First-principles data

vanadium monoselenide [#194] by PBEsol (remark: not the ground state) -> density of electronic states g(E) within roughly 0.2 eV on either side of the Fermi level 0.977 states/eV per atom, mean magnitude of the group velocity on the Fermi surface 2.249 10⁵ m/s, electron spin polarization in an energy window around E_F 44.27 %, maximum local spin moment 1.723 μB
Al2NiCe [#63] by LDA -> density of electronic states g(E) within roughly 0.2 eV on either side of the Fermi level 2.043 states/eV per atom, electron spin polarization in an energy window around E_F 59.38 %, maximum local spin moment 0.422 μB
Ti3Sn [Pm-3m], -1.2% biaxial strain in the (110) plane by WC -> density of electronic states g(E) within roughly 0.2 eV on either side of the Fermi level 1.479 states/eV per atom
Zr4HfN5 [#139], +2.4% (001) biaxial strain by LAK -> density of electronic states g(E) within roughly 0.2 eV on either side of the Fermi level 0.335 states/eV per atom
Ni2Pd2CoFe5 [#123] by HSE06 (remark: doubtful: it relaxed to a cell whose proportions differ from the given one's by over 8%) -> density of electronic states g(E) within roughly 0.2 eV on either side of the Fermi level 0.283 states/eV per atom, electron spin polarization in an energy window around E_F -23.36 %, maximum local spin moment 3.544 μB
PtTa [#221] by r2SCAN -> density of electronic states g(E) within roughly 0.2 eV on either side of the Fermi level 1.313 states/eV per atom, mean magnitude of the group velocity on the Fermi surface 4.584 10⁵ m/s
In3AuHf4 [#139] by vdW-DF-cx -> density of electronic states g(E) within roughly 0.2 eV on either side of the Fermi level 0.739 states/eV per atom
Zr4P3O [#65], [001], [010] shear strain component = +2.4% by PBEsol -> density of electronic states g(E) within roughly 0.2 eV on either side of the Fermi level 0.515 states/eV per atom, ΔE vs. the undeformed cell 1.428 meV/atom, shearing stress (τ) 1.190 GPa
silver indium selenide [#166] by PBEsol -> density of electronic states g(E) within roughly 0.2 eV on either side of the Fermi level 0.374 states/eV per atom, mean magnitude of the group velocity on the Fermi surface 4.676 10⁵ m/s, modulus of rigidity (Hill average) 18.96 GPa, Young's modulus (Voigt–Reuss–Hill average) 52.42 GPa, elastic modulus C11 112.7 GPa, elastic modulus C12 55.63 GPa
Sc4AsS4 [#12], +4.5% axial strain in the [100] direction by r2SCAN -> density of electronic states g(E) within roughly 0.2 eV on either side of the Fermi level 0.280 states/eV per atom, ΔE vs. the undeformed cell 13.19 meV/atom, uniaxial stress (tension positive) 4.551 GPa
Cs2RbRhO6 [Fm-3m] by PBEsol -> density of electronic states g(E) within roughly 0.2 eV on either side of the Fermi level 1.333 states/eV per atom
Al2Ir2FeMnTi2 [#115] by PBEsol -> density of electronic states g(E) within roughly 0.2 eV on either side of the Fermi level 0.568 states/eV per atom, electron spin polarization in an energy window around E_F -79.30 %, maximum local spin moment 0.953 μB, MAE per atom (> 0 for easy axis) -0.031 meV/atom, K_MCA (> 0 for an easy axis) -0.375 MJ/m³, M_orb for the most magnetic atomic species 0.066 μB
Mn4Co3Fe [P4/mmm] by LDA -> density of electronic states g(E) within roughly 0.2 eV on either side of the Fermi level 1.107 states/eV per atom, electron spin polarization in an energy window around E_F 71.79 %, modulus of rigidity (Hill average) 105.5 GPa, Young's modulus (Voigt–Reuss–Hill average) 277.8 GPa, elastic modulus C11 328.1 GPa, elastic modulus C12 215.8 GPa
CaRuPb2O6 [R-3], +4.5% uniaxial strain along [1-100], other dimensions held by r2SCAN+rVV10 -> density of electronic states g(E) within roughly 0.2 eV on either side of the Fermi level 0.216 states/eV per atom, electron spin polarization in an energy window around E_F 99.31 %, maximum local spin moment 1.334 μB
Pt5Ta [#189] by PBEsol -> density of electronic states g(E) within roughly 0.2 eV on either side of the Fermi level 0.700 states/eV per atom
A15 Ti3Ir [Pm-3n] by r2SCAN-L (remark: doubtful: the cells may differ in a second way, such as a distortion that only some of them made, so their differences needn't come from the stated change) -> density of electronic states g(E) within roughly 0.2 eV on either side of the Fermi level 1.369 states/eV per atom